DFT (r2SCAN) predicts that Cu2CdZnO4 in P4/mmm has a lowest optical phonon at the zone centre (negative if imaginary) of 90.38 cm⁻¹.